Computed values

Crystal & Space group & System & Method & Remark & Total magnetic moment per cell [μ_B] & Maximum site-projected spin moment [μ_B] \\
\hline
Cd5SSe4 & Cm & Sb substituting for Cd (site 2 of 5), 1 in 15 & WC & doubtful: the moment doesn't fit the electron count, so bands are partly filled on this k-mesh & 0.555 & 0.129 \\